| Compound | Space group | Case | Method | Result | lab value |
|---|---|---|---|---|---|
| alumotantite (aluminum orthotantalate) | - | - | MACE-MPA-0 (machine-learned potential) | formation enthalpy -3.10 eV atom⁻¹ | - |
| Si2N2O | Cmc21 | F substituting for O, 1 in 6 | DFT (LDA) | lattice parameter a 9.057 Å; lattice parameter b 5.507 Å; length of lattice vector c 4.849 Å; average of the 2 shortest interatomic distances from the doping site 1.859 Å; relative change in volume per atom 2.234 % | - |
| InGaO3 | R-3 | (0001) surface, 9.3 Å film | PBE+D3 | EA 4.11 eV | - |
| wurtzite zinc monoxide | P63mc, hexagonal | (10-10) face, slab thickness = 11.4 Å | HSE06@PBE | calculated lowest direct bandgap 2.566 eV | bulk ZnO (P63mc): band gap = 3.2 eV (300 K) |
| CsZnBr3 | P63/mmc, hexagonal | - | DFT-PBE | average electron effective mass 0.34 m0 | - |
| TiBrCl3 | P1, triclinic | - | PBE+D3(BJ) | formation enthalpy -1.59 eV atom⁻¹ | - |
| bcc elemental iron | Im-3m, cubic | (001) face, slab thickness = 18.4 Å | DFT (LDA) | magnetic moment 2.27 μ_B/atom | - |
| ordered Nb0.5Ta0.5Mo | Fm-3m, cubic | (110) face, slab thickness = 4.5 Å | DFT-PBEsol | WF 4.54 eV | - |